Simulation summary

## zinc-blende ZnS (F-43m), substitutional phosphorus impurity at the sulfur site
r2SCAN with HSE06 band edges results
remark: a further charge may be stable; this method missed its lab check
most positive stable charge state: 0.00 e
lowest stable charge state: -1 e

## cristobalite-like GeSe2 (I-42d), molybdenum interstitial defect
HSE06 hybrid DFT results
remark: a lower state may be missing; a further charge may be stable; this method missed its lab check
most positive stable charge state: 3 e
lowest stable charge state: -3 e